We ran r2SCAN on NaBa5Ir4O18 (P1, no. 1) and found that its compression modulus is 61 GPa.

When AgCuGeTe3 (P21/m, no. 11) is calculated with r2SCAN+rVV10, the compression modulus is 49 GPa.

When BaPd4Bi12 (Im-3) is calculated with r2SCAN+rVV10, the compression modulus is 69 GPa.

We ran PBEsol on Mo5C2 (C2/c, no. 15) and found that its compression modulus is 304 GPa.

Experimentally, GeO2 (P42/mnm) has a bulk modulus of 257.6 GPa (rutile, ultrasonics). When rutile GeO2 (P42/mnm) is calculated with r2SCAN, the compression modulus is 252 GPa.

We ran r2SCAN+U on Ni2Fe3Nb(PO4)6 (R3, no. 146) and found that its compression modulus is 140 GPa.

We ran r2SCAN+rVV10 on LiSc3O4 (I4/mmm) and found that its compression modulus is 182 GPa.

We ran r2SCAN on Mn3Co2RhAs3 (Amm2, no. 38) and found that its compression modulus is 116 GPa.

When Mn16O31N (Fmm2, no. 42) is calculated with r2SCAN+U, the compression modulus is 246 GPa.

When MnFeGaO4 (Imma, no. 74) is calculated with r2SCAN+U, the compression modulus is 186 GPa.

We ran r2SCAN on Rh5Pt2 (I4/mmm, no. 139) and found that its compression modulus is 281 GPa.

When La5C2I9 (P-1, no. 2) is calculated with r2SCAN+rVV10, the compression modulus is 22 GPa.

We ran r2SCAN+rVV10 on La3NI3 (P21/m, no. 11) and found that its compression modulus is 36 GPa.

When Na2U2O7 (C2/m) is calculated with r2SCAN, the compression modulus is 71 GPa.

When Ni2Ge3O8 (C2/m, no. 12) is calculated with r2SCAN+U, the compression modulus is 169 GPa.

We ran r2SCAN on Cu2MnIn (Fm-3m) and found that its compression modulus is 112 GPa.